| crystal | symmetry | case | method | result | observed |
|---|---|---|---|---|---|
| Sc2Ti3CuSn3 | P63/mcm | - | GGA-PBE | ρ 6.17 g/cm3; ΔE vs. competing phases 78 meV/atom; cohesive energy E_c 4.51 eV per atom; electronic DOS g(E_F) 1.04 per eV per atom | - |
| orthorhombic RuSiU | Pnma, #62 | - | r²SCAN | ρ 11.39 g/cm3; cohesive energy E_c 6.08 eV per atom; electronic DOS g(E_F) 0.741 per eV per atom | - |
| Mn5CoGa2 | I-42d | - | r²SCAN | ρ 7.58 g/cm3; cohesive energy E_c 3.49 eV per atom; electronic DOS g(E_F) 0.31 per eV per atom | - |
| hexagonal CaGaSn | P63/mmc, #194 | - | r2SCAN+rVV10 | ρ 5.02 g/cm3; ΔE vs. competing phases -24 meV/atom; cohesive energy E_c 3.52 eV per atom; electronic DOS g(E_F) 0.11 per eV per atom | - |
| monoclinic Bi5Cu4S10 | C2/m, #12 | - | r²SCAN | ρ 6.43 g/cm3; ΔE vs. competing phases 7 meV/atom; cohesive energy E_c 3.34 eV per atom; electronic DOS g(E_F) 0.38 per eV per atom | density 6.39 g/cm³ (single crystal, X-ray density, X-ray diffraction) |
| orthorhombic Al2EuO6Y | Pmn21, #31 | - | r²SCAN | ρ 6.30 g/cm3; ΔE vs. competing phases 6 meV/atom; cohesive energy E_c 6.51 eV per atom | - |
| BaAg2F8 | I422 | - | r²SCAN | ρ 4.32 g/cm3; ΔE vs. competing phases 18 meV/atom; cohesive energy E_c 3.39 eV per atom | - |
| rhombohedral Ca3O6Te | R-3, #148 | - | r²SCAN | ρ 4.06 g/cm3; ΔE vs. competing phases -75 meV/atom; cohesive energy E_c 5.18 eV per atom | - |
| FeOsO4 | P21/c | - | r2SCAN+U | ρ 8.04 g/cm3; ΔE vs. competing phases -17 meV/atom | - |
| trigonal Ac2Cl9Cs3 | P321, #150 | - | GGA-PBE | ρ 3.16 g/cm3; ΔE vs. competing phases 76 meV/atom; cohesive energy E_c 3.87 eV per atom | - |
| rhombohedral Ba2Cs2Po2Pt | R-3m, #166 | - | r²SCAN | ρ 5.91 g/cm3; ΔE vs. competing phases 205 meV/atom; cohesive energy E_c 3.28 eV per atom | - |
| tetragonal AgTi6Zn2 | I4/mmm, #139 | - | r²SCAN | ρ 5.91 g/cm3; ΔE vs. competing phases 1 meV/atom; cohesive energy E_c 3.90 eV per atom; electronic DOS g(E_F) 0.75 per eV per atom | - |
| orthorhombic B4Ir5Lu2 | Fmmm, #69 | - | r²SCAN | ρ 15.16 g/cm3; ΔE vs. competing phases -3 meV/atom; cohesive energy E_c 7.06 eV per atom; electronic DOS g(E_F) 0.28 per eV per atom | - |
| tetragonal CuMn2Rh | I4/mmm, #139 | - | r²SCAN | ρ 8.61 g/cm3; cohesive energy E_c 4.28 eV per atom; electronic DOS g(E_F) 0.12 per eV per atom | - |
| CaPt | P63/mmc | - | r²SCAN | ρ 7.99 g/cm3; cohesive energy E_c 4.53 eV per atom; electronic DOS g(E_F) 0.037 per eV per atom | - |
| orthorhombic B3Co2CrRe3 | Amm2, #38 | nonmagnetic calculation | r²SCAN | ρ 14.01 g/cm3; cohesive energy E_c 6.16 eV per atom; electronic DOS g(E_F) 0.652 per eV per atom | - |
| cubic HgLi3 | I4132, #214 | - | r²SCAN | ρ 4.89 g/cm3; ΔE vs. competing phases 75 meV/atom; cohesive energy E_c 1.51 eV per atom; electronic DOS g(E_F) 0.31 per eV per atom | - |
| V2CoH6 | Immm | - | r²SCAN | ρ 4.90 g/cm3; ΔE vs. competing phases 53 meV/atom; cohesive energy E_c 3.26 eV per atom; electronic DOS g(E_F) 0.24 per eV per atom | - |
| monoclinic NiTa3Te4 | C2/m, #12 | - | r2SCAN+rVV10 | ρ 9.35 g/cm3; cohesive energy E_c 5.32 eV per atom; electronic DOS g(E_F) 0.467 per eV per atom | - |
| ThFe12 | Cmmm | - | r²SCAN | ρ 8.22 g/cm3; ΔE vs. competing phases 204 meV/atom; cohesive energy E_c 4.56 eV per atom; electronic DOS g(E_F) 0.78 per eV per atom | - |
| Ru2P | Pnma | - | r²SCAN | ρ 9.82 g/cm3; ΔE vs. competing phases 21 meV/atom; cohesive energy E_c 5.77 eV per atom; electronic DOS g(E_F) 0.67 per eV per atom | density 9.855 g/cm³ (x-ray) |
| tetragonal ClKO4 | I41/a, #88 | - | r²SCAN | ρ 2.57 g/cm3; ΔE vs. competing phases 45 meV/atom; cohesive energy E_c 2.97 eV per atom | ClKO4 (Pnma): density 2520 kg/m³ (298 K) |
| cubic GaH6K2Na | Fm-3m, #225 | - | r²SCAN | ρ 2.24 g/cm3; ΔE vs. competing phases 50 meV/atom; cohesive energy E_c 2.18 eV per atom | - |
| rhombohedral CsF6RbTl2 | R3, #146 | - | r²SCAN | ρ 5.80 g/cm3; cohesive energy E_c 3.52 eV per atom | - |
| triclinic Ag2I6RbTl | P1, #1 | - | r2SCAN+rVV10 | ρ 5.25 g/cm3; ΔE vs. competing phases 57 meV/atom; cohesive energy E_c 2.39 eV per atom | - |
| rhombohedral CdLi2N6Re2 | R3, #146 | - | GGA-PBE | ρ 7.54 g/cm3; ΔE vs. competing phases 264 meV/atom; cohesive energy E_c 4.66 eV per atom | - |
| orthorhombic F6LuNaTl2 | Pmma, #51 | - | r²SCAN | ρ 7.07 g/cm3; ΔE vs. competing phases 33 meV/atom; cohesive energy E_c 4.58 eV per atom | - |
| monoclinic Li2Lu4O7 | C2/c, #15 | - | r²SCAN | ρ 8.34 g/cm3; ΔE vs. competing phases 15 meV/atom; cohesive energy E_c 6.53 eV per atom | - |
| tetragonal As2CuFeK | I-4m2, #119 | - | r²SCAN | ρ 4.81 g/cm3; cohesive energy E_c 3.37 eV per atom; electronic DOS g(E_F) 0.444 per eV per atom | - |
| tetragonal Mn2O3Zn | I-4m2, #119 | - | r²SCAN | ρ 4.96 g/cm3; ΔE vs. competing phases 2 meV/atom; cohesive energy E_c 4.55 eV per atom | - |
| (H3O)2Ca(SO4)2 | C2 | - | r2SCAN+rVV10 | ρ 2.06 g/cm3; cohesive energy E_c 4.18 eV per atom | - |
| hexagonal AlFe | P6/mmm, #191 | - | r²SCAN | ρ 4.61 g/cm3; cohesive energy E_c 4.26 eV per atom; electronic DOS g(E_F) 0.20 per eV per atom | AlFe (Pm-3m): density 5.56 g/cm³ |